DFT results

monoclinic hafnium(IV) oxide [P21/c], Ru at an interstitial site, spin state with total moment 1 μB for defect charge +3 and 2 μB for defect charge +2 by DD-r2SCAN (remark: a lower electronic state was found; the spin is unsure; the host also self-traps holes; such values missed their lab check) -> emission FWHM at 0 K for hole capture in charge state +2 0.44 eV